formula & symmetry & functional & electronic density of states near the Fermi level (within about 0.2 eV) [states/eV per atom] \\
\hline
Pd$_2$Ge & No. 194 & revTPSS & 0.522 \\